{"formula": "ordered CsI0.5Br0.5", "sg": "I4/mmm, #139", "case": "neutral vacant Br site, in-plane strain: -0.8% biaxial, plane: (001), cell size: 32 atoms, μi = μi(pure element)", "xc": "PBEsol", "energy of formation [eV]": 4.12}
{"formula": "Au2InGa2", "sg": "P63/mmc", "case": "neutral B interstitial, 30-atom cell, from the pure elements", "xc": "r²SCAN", "energy of formation [eV]": 2.57}
{"formula": "ordered Sn0.5Si0.5O2", "sg": "Cmmm, #65", "case": "neutral vacant Sn site, 24-atom supercell at +1% (001) epitaxial strain ({001} in tetragonal indexing), pure-element chemical potentials", "xc": "RPBE", "remark": "doubtful: it includes the strain energy of another functional's geometry", "energy of formation [eV]": 7.19}
{"formula": "ordered Hf0.75Ti0.25O2", "sg": "C222, #21", "case": "neutral vacant Hf site (site 2 of 2), 36-site supercell, all Δμ = 0 relative to the elemental phases", "xc": "optB86b-vdW", "remark": "doubtful: it includes the strain energy of another functional's geometry", "energy of formation [eV]": 17.77}
{"formula": "K2ZrO3", "sg": "Pnma, #62", "case": "neutral vacant O site (next to 2 Zr), 24-site supercell, all Δμ = 0 relative to the elemental phases", "xc": "PBEsol", "energy of formation [eV]": 6.24}
{"formula": "orthorhombic GeSe", "case": "neutral Ge antisite on the Se site, 32-site supercell, μ_Se at the Se-rich limit", "xc": "SevenNet-0 (machine-learned potential)", "remark": "doubtful: it includes the strain energy of another functional's geometry", "energy of formation [eV]": 1.90}
{"formula": "A-type Y2O3", "sg": "P-3m1, #164", "case": "neutral H in an interstitial position, 30-site supercell, μ_O at the O-rich limit", "xc": "PBEsol", "energy of formation [eV]": 2.49}
{"formula": "TiPtPd2Si4", "sg": "Pm", "case": "neutral Si-on-Pd antisite (11-fold site), 32-atom cell, from the pure elements", "xc": "LDA", "energy of formation [eV]": 1.30}